Calculated properties

Crystal & System & Method & Remark & Bader charge of Ta (ground state) [e] & Bader charge of Ta (with the core hole, counting its charge) [e] & Range of the initial-state Ta 4f7/2 shifts over the like atoms (highest less lowest) [eV] \\
\hline
bare Ta(110) surface & surface Ta atom (bonded to 10 Ta, and to F of the adsorbate; 0.1 Å above the adsorbate-free surface's top heavy atom; one of 4 alike) beside reacted XeF2 (split into Xe (with no bond to the surface) and 2 × F (on Ta)), adsorbed at an areal density of 0.81/nm² & r2SCAN on r2SCAN+rVV10 geometries & other products may be lower & 0.07 & -0.58 & 0.17 \\